Computed values

ordered In0.5Ga0.5BN2 (P3m1, no. 156)
functional: vdW-DF
volume: 10 Å³ per atom

K2NaLaF6 (I4/m)
functional: M05
calculated direct band gap: 9.267 eV